| Crystal | Symmetry | Method | RI at 589 nm (along b) | n at 589 nm along the indicatrix axis 34° from the crystallographic c axis | Refractive index at 589 nm in a direction 37° from the a axis |
|---|---|---|---|---|---|
| Ca6Co3FeO12 | C2 | r2SCAN+U shifted to the HSE06 gap | 2.11 | 2.11 | 2.37 |